Computed values

amorphous In-Ga-Zn oxide (In:Ga:Zn = 1:3:2), O atom (bonded to 1 In and 2 Ga; 3.02 Å from the defect) at interstitial H (charge -1; as H on metal; nearest metals Ga at 1.6 Å, Zn at 1.8 Å, Ga at 3.1 Å, In at 3.2 Å and Ga at 3.3 Å); HSE06 on r²SCAN geometries (remark: such values missed their lab check; a learned potential made the glass; usually not the lowest form at this charge); C_Q (e²qQ/h) of ¹⁷O: 4.88 MHz
otherwise clean Si(001)-2×1, reaction GeCl3* → GeCl2* + Cl* (decomposition of an adsorbed fragment; the group's Cl moves to a surface Si atom that is two bonds from its site, and its Ge atom bonds to a surface Si atom that is two bonds from its site) at the two atoms of one dimer (Si-GeCl3 and Si-Cl), 2.36 nm² cell; HSE06-D3(BJ)//r²SCAN+rVV10 (remark: not checked against measurements; the path was followed in a higher electronic state; the surface rearranged as it relaxed); ΔrE: -1.01 eV
EtOH adsorbed on bare tetragonal W2N(001), of the β-Mo2N type, coverage 0.68 per nm², intact; r²SCAN+rVV10 (remark: the surface is metastable, as it has a lower form); Bader net charge on the adsorbed molecule or its fragments: -0.03 e; adsorbate-induced work function change: -0.62 eV
Al2O3 on Si(001), O atom (bonded to 1 H at 0.99 Å and 2 Al at 1.78 to 1.79 Å; bonded to the added H; 2.1 Å into the amorphous Al2O3 from the interface) at interstitial H (charge +1; 1.5 Å into the amorphous Al2O3 from the interface) in a stack; r²SCAN ΔSCF on HSE06 geometries (remark: atoms' shifts narrowly missed their lab check; one small model of the interface); O 1s binding energy shift relative to the average inside the defect-free amorphous Al2O3: 2.42 eV